Computed values

[r2SCAN+rVV10] SiO2 (001) [P41212] grown on LaP (100) [Fm-3m]: ideal work of separation = 1.13 J m⁻², interfacial dipole = 3.15 eV
[r2SCAN+SOC] Sc4In2O9 [P-3c1], electrons: Seebeck coefficient S at T = 300 K and doping concentration 1e+21 cm⁻³ = -51 μV/K
[r2SCAN] Ca8Pt2Sb [C2/m]: principal component of the electric field gradient at the platinum site = -8.30 ×10²¹ V/m², ηQ(Pt) = 0.55
[r2SCAN+rVV10 with HSE06 band edges] W (100)/single-layer PbI2 (remark: the sheet didn't stay whole; this method failed a lab check: a barrier's change between two contacts, against spectra): Ec − EF at the interface = 1.146 eV
[r2SCAN] manganese gallium oxide [C2/m]: mean-field estimate of the ordering temperature = 149 K, asymptotic Curie temperature = -192 K, magnon band width = 16 meV, fastest spin-wave speed = 7.6 km/s [measured: MnGa2O4 (spinel, Fd-3m): Curie-Weiss temperature -128 K (by extrapolation, magnetic susceptibility)]
[r2SCAN+rVV10] SrAu2Te2 [I41/amd], Au-197 Mossbauer data: quadrupole splitting (QS) at the Au site = -4.43 mm/s, principal component of the electric field gradient at the gold site = -41.5 ×10²¹ V/m², ηQ(Au) = 0.19
[r2SCAN+rVV10 with HSE06 band edges] Fm-3m NiO(100) on Fm-3m PbSe(100) (remark: this method missed its lab check): conduction-band edge of NiO above that of PbSe = 3.42 eV
[HSE06+SOC] alpha-germanium(II) telluride [R3m]: undoped a-axis Seebeck coefficient at 300 K = 244 μV/K, undoped a-axis Seebeck coefficient at 600 K = 137 μV/K, undoped a-axis Seebeck coefficient at 900 K = 68 μV/K, c-axis Seebeck coefficient αc (undoped, T = 300 K) = -500 μV/K, c-axis Seebeck coefficient αc (undoped, T = 600 K) = -256 μV/K, c-axis Seebeck coefficient αc (undoped, T = 900 K) = -183 μV/K